FePS3 (space group C2/m) was studied in PBE0, where its theoretical band gap equals 3.45 eV.

cryolite (sodium hexafluoroaluminate) was studied in PBE+D3 (remark: of the electrons alone, at long wavelengths), where its refractive index equals 1.38 and its birefringence equals 0.00147. Measurements on it find a refractive index of 1.3389 (cryolite, monoclinic, at 589 nm) and a size of the birefringence of 0.001 (cryolite, single crystal, at 589 nm).